First-principles data

| compound | space group | functional | result | experimental value |
|---|---|---|---|---|
| LaNiAsH | P4/nmm | r²SCAN | density 7.01 g cm⁻³; energy relative to the most stable decomposition products 68 meV/atom; atomisation energy per atom 4.39 eV per atom; DOS at the Fermi level 0.65 per eV per atom | - |
| orthorhombic LiRbO | Pnma, no. 62 | r2SCAN+U | density 3.56 g cm⁻³; energy relative to the most stable decomposition products 0 meV/atom | - |
| rhombohedral Mo₆LiS₈ | R3̄, no. 148 | r²SCAN | density 5.10 g cm⁻³; energy relative to the most stable decomposition products 28 meV/atom; atomisation energy per atom 4.82 eV per atom; DOS at the Fermi level 0.52 per eV per atom | - |
| rhombohedral Bi₄ScTh₂Na | R3̄m, no. 166 | r²SCAN | density 8.53 g cm⁻³; atomisation energy per atom 3.97 eV per atom | - |
| LaAuSb | P-6m2 | r2SCAN+rVV10 | density 9.43 g cm⁻³; energy relative to the most stable decomposition products 62 meV/atom; atomisation energy per atom 4.66 eV per atom; DOS at the Fermi level 0.26 per eV per atom | - |
| hexagonal IrSb | P6₃/mmc, no. 194 | r2SCAN+rVV10 | density 13.47 g cm⁻³; atomisation energy per atom 5.42 eV per atom; DOS at the Fermi level 0.439 per eV per atom | - |
| LiCoAl2O5 | P2/m | r2SCAN+U | density 3.81 g cm⁻³; energy relative to the most stable decomposition products 189 meV/atom | - |
| tetragonal AcTeS | I4/mmm, no. 139 | r²SCAN | density 7.23 g cm⁻³; energy relative to the most stable decomposition products 82 meV/atom; atomisation energy per atom 4.83 eV per atom; DOS at the Fermi level 0.18 per eV per atom | - |
| NbTe4I | C2/c | r2SCAN+D4 | density 6.08 g cm⁻³; energy relative to the most stable decomposition products -2 meV/atom | - |
| hexagonal Th₂LuSi₆ | P6/mmm, no. 191 | r²SCAN | density 7.55 g cm⁻³; energy relative to the most stable decomposition products 54 meV/atom; atomisation energy per atom 5.47 eV per atom; DOS at the Fermi level 0.43 per eV per atom | - |
| LiPd2Cu | Fm-3m | r²SCAN | density 8.97 g cm⁻³; energy relative to the most stable decomposition products 20 meV/atom; atomisation energy per atom 3.70 eV per atom; DOS at the Fermi level 0.34 per eV per atom | - |
| trigonal OsMg₂H₆ | P3̄m1, no. 164 | r²SCAN | density 4.25 g cm⁻³; energy relative to the most stable decomposition products 125 meV/atom; atomisation energy per atom 3.12 eV per atom | - |
| hexagonal GaRe₃ | P6₃/mmc, no. 194 | PBE | density 17.45 g cm⁻³; energy relative to the most stable decomposition products 86 meV/atom; atomisation energy per atom 6.49 eV per atom; DOS at the Fermi level 0.85 per eV per atom | - |
| perovskite MnTlF₃ | - | r²SCAN | density 6.94 g cm⁻³; energy relative to the most stable decomposition products -25 meV/atom; atomisation energy per atom 4.13 eV per atom | density = 6.79 g/cm³ (cubic perovskite) |
| monoclinic RbI₃ | C2/m, no. 12 | rev-vdW-DF2 | density 4.30 g cm⁻³; energy relative to the most stable decomposition products 43 meV/atom | - |
| tetragonal CuSe | P4/nmm, no. 129 | r2SCAN+rVV10 | density 6.28 g cm⁻³; atomisation energy per atom 3.54 eV per atom; DOS at the Fermi level 0.68 per eV per atom | CuSe (P63/mmc): density = 5.99 g/cm³ (298 K), cohesive energy = 603 kJ/mol (heats of formation) |